When TiO2:Al,Ta (rutile, 1 Al_Ti + 1 Ta_Ti in 8 f.u.) (lowest-energy config. found, (001) film, ε_biaxial = +2%, SG Cm, ideal rutile axes a ≤ b) is calculated with PBEsol on r2SCAN+rVV10 geometries (remark: not checked against measurements), the mean Born effective charge Z*aa of Ti is 5.59 e, the average Z*bb(Ti) is 5.59 e, the Born effective charge along c averaged over all Ti ions is 6.91 e, the mean Born effective charge Z*aa of Al is 3.57 e, the average Z*bb(Al) is 3.57 e and the Born effective charge along c averaged over all Al ions is 4.26 e. When the Si(NH2)2F-NHSiH3 cluster model of silicon nitride at the third transition state of Si–N cleavage by H2SO4(aq) (3 further explicit waters, etchant at 1 mol/L, its parts already together, associative path; at this point: H transfer) is calculated with B3LYP-D4/C-PCM, the Si–N distance to the leaving group is 1.699 Å and the modulus of the imaginary frequency ωi is 717 cm^-1. We ran ωB97M-V//ωB97X-D3(BJ) on the gas-phase dissociative ionization e⁻ + Si(NMe2)3(OEt) → Si(NMe2)3 + OEt⁺ (rearranged) + 2 e⁻ (remark: not checked against measurements) and found that its 0 K thermochemical limit for the reaction is 11.51 eV. When the reaction Mo(CO)6 → Mo(CO)5* + CO on amorphous Si3N4 with 4.3 NH2 and 4.3 NH per nm² (1.16 nm² cell) is calculated with optB88-vdW//r2SCAN+rVV10 (remark: r2SCAN+rVV10 missed its lab check on barriers; its edge-sharing tetrahedra may be unusually reactive; one patch of a glass that a learned potential made; the slab has a lower form), the activation barrier relative to the adsorbed state is 1.05 eV and the apparent activation energy relative to the separated reactants is 0.43 eV. We ran r²SCAN on an H atom (neighbours Ga at 1.67 Å (which has 3 O), In at 1.99 Å (4 O); nearest O at 2.66 and 2.67 Å) at an O vacancy holding one H (charge +1; as H on metal; the missing O was bonded to 2 In and 1 Ga; nearest metals Ga at 1.9 Å, In at 2.1 Å, In at 2.5 Å, Ga at 3.3 Å and In at 3.7 Å) in a-InGaZnO4 (low density, 4.75 g/cc) (remark: such values missed their lab check, which had only other elements; a learned potential made the glass) and found that its ²H quadrupole coupling constant C_Q is 0.062 MHz and its ηQ is 0.37. When a Si atom (bonded to 3 O and C, and to O of the surface) of intact adsorbed SiPh(OMe)3 on HfO2(-111) (monoclinic, hydroxylated, 2.3 terminal OH nm⁻² + 2.3 bridging OH nm⁻²) (adsorbate coverage of 0.76 per nm²) is calculated with r2SCAN ΔSCF on r2SCAN+rVV10 geometries (remark: not checked against measurements), the core-level Si 2p3/2 binding-energy shift (relative to Si bonded to 3 O and C in gaseous SiPh(OMe)3) is 0.07 eV, the initial-state part of the Si 2p3/2 shift (relative to Si bonded to 3 O and C in gaseous SiPh(OMe)3) is 1.34 eV and the final-state (screening) part of the Si 2p3/2 shift (relative to Si bonded to 3 O and C in gaseous SiPh(OMe)3) is -1.27 eV. When the P(Si) defect in Si2N2O (disilicon dinitride oxide) [Cmc2_1, #36] (energetically preferred configuration in each charge state) is calculated with r²SCAN (remark: not checked against measurements), the defect relaxation volume in charge state -1 at EF = E_VBM is 8.2 Å³, the ΔV_rel (q = -1, EF = EC) is -2.5 Å³, the dΔE_f/dε for (001) in-plane biaxial strain (positive in tension), q = -1, εF = 0 at the VBM is -158 meV/% and the formation energy change per unit tensile strain under [100] uniaxial stress, q = -1, EF at the valence band maximum is -27 meV/%. We ran PBEsol ΔSCF on r2SCAN geometries on the F(O)-N(O) complex in HfZrO4 (HZO) [Pc, #7] (polar orthorhombic phase, Hf and Zr in alternate (001) planes, charge 0, on the O site with 2 Zr at 2.04 to 2.16 Å and 1 Hf at 2.13 Å and the O site with 2 Hf at 2.12 to 2.24 Å and 2 Zr at 2.15 to 2.26 Å, atom: N with 2 Zr at 2.10 to 2.20 Å, 2 Hf at 2.12 to 2.17 Å, 1 F at 2.53 Å and 4 O at 2.60 to 2.72 Å, part of the defect) (remark: such values missed their lab check) and found that its N 1s BE shift referenced to the nitrogen-on-oxygen defect with charge -1 is 0.24 eV. When the band of the bend of NH bonded to three Ga (the lower in wavenumber of 2 such; 2 modes per cell) on (10-10) face of GaN whose topmost Ga atoms each carry one OH and whose topmost N atoms each carry one H (1.0 nm² supercell) is calculated with r2SCAN+rVV10, the intensity-weighted centroid of the harmonic frequencies is 961 cm^-1 and the harmonic wavenumber ν̃ of the deuterated analogue (D instead of H) is 744 cm^-1. We ran RPBE on rescaled rev-vdW-DF2 geometries on N/Ir(100) (1.7 N atoms per nm², energetically preferred site) (remark: the same calculation in rev-vdW-DF2 missed its lab check on pure metals; the real surface reconstructs, unlike this one) and found that its nitrogen adsorption energy ΔE_ads referenced to NH3(g) − 3/2 H2(g) (negative values are exothermic) is 1.08 eV. When gaseous Ru(Me-amd)2 (name: bis(N,N'-dimethylacetamidinato)ruthenium) is calculated with binary-encounter-Bethe (BEB) theory on Hartree-Fock orbitals with an ωB97M-V threshold (remark: not checked against measurements; Hartree-Fock's electronic state may differ from DFT's), the Maxwellian electron-impact ionization rate coefficient at Te = 2 eV is 1.8e-15 m³/s, the Maxwellian electron-impact ionization rate coefficient at Te = 3 eV is 9.9e-15 m³/s, the Maxwellian electron-impact ionization rate coefficient at Te = 5 eV is 5.1e-14 m³/s and the Maxwellian electron-impact ionization rate coefficient at Te = 10 eV is 2.4e-13 m³/s. We ran PBE0-D3(BJ)//ωB97X-D3(BJ) on the gas-phase oxidative addition Rh(C2H4)(acac) + H2O → RhH(C2H4)(acac)(OH) (acac: acetylacetonate) (remark: the same calculation in ωB97M-V missed its lab check on transition metals' reaction enthalpies; a species has a lower, rearranged form) and found that its molar reaction enthalpy ΔrH at T = 298 K is -25.5 kJ mol⁻¹.